{"compound": "amorphous HfO₂ with a surface F density of 6.7 nm⁻²", "system": "reaction MoCl5 → MoCl4* + Cl* at a full inhibitor layer of butanethiol (bound by BuSH + F* → C4H9S* + HF; 4.2 per nm²), less one molecule per cell,, 1.19 nm² periodic slab, gas held at 10 Pa", "method": "transition-state theory on rev-vdW-DF2//r2SCAN+rVV10", "remark": "not checked against measurements; in the adsorbed product the ligand only bridges to the surface; one patch of a glass that a learned potential made; the product can fall back, so it assumes a further step that takes 1 s; the slab has a lower form; with estimated vibrations", "log10 of the net rate per site in s⁻¹, ignoring competing reactions (250 °C)": -12.0, "log10 of the net rate per site in s⁻¹, ignoring competing reactions (400 °C)": -12.3, "log10 of the net rate per site in s⁻¹, ignoring competing reactions (550 °C)": -12.5}
{"compound": "clean Ru(0001)", "system": "reaction Ru(EtCp)2 → C14H17Ru* + H* (by C-H scission; Ru(EtCp)2 = bis(ethylcyclopentadienyl)ruthenium) at a full inhibitor layer of (tert-butyl)(dimethylamino)dimethylsilane (bound by SiMe2(tBu)(NMe2) → SiC8H20N* + ½ H2; 1.9 per nm²), less one molecule per cell,, 1.57 nm² periodic slab, gas held at 10 Pa", "method": "transition-state theory on rev-vdW-DF2//r2SCAN+rVV10", "remark": "not checked against measurements; an unconfirmed saddle; assumes that the H is carried off; the inhibitors move aside, over an unknown barrier; with estimated vibrations", "log10 of the net rate per site in s⁻¹, ignoring competing reactions (150 °C)": 4.2, "log10 of the net rate per site in s⁻¹, ignoring competing reactions (250 °C)": 4.1, "log10 of the net rate per site in s⁻¹, ignoring competing reactions (350 °C)": 4.1}